Calculated properties

## La-Nb co-doped m-ZrO<sub>2</sub> (P21/c), 6.25 cat% La and 6.25 cat% Nb, coherent with the (001) plane of the polar phase at +2% biaxial strain, in its own most stable orientation, one SQS supercell (Zr<sub>28</sub>La<sub>2</sub>Nb<sub>2</sub>O<sub>64</sub>)
DFT (PBEsol) results
remark: not checked against measurements
shortest edge of the pseudocubic cell: 5.173 Å
middle edge of the pseudocubic cell: 5.188 Å
longest edge of the pseudocubic cell: 5.383 Å

## monoclinic (P21/c) Hf0.5Zr0.5O2 with Al on 6.25% of the cation sites, compensating vacancies on 1.56% of the O sites and uncompensated vacancies on 1.56% of the O sites, stress-free, one quasi-random Hf15Zr15Al2O62 cell
r²SCAN+rVV10 results
remark: not checked against measurements
shortest edge of the pseudocubic cell: 5.099 Å
middle edge of the pseudocubic cell: 5.164 Å
longest edge of the pseudocubic cell: 5.268 Å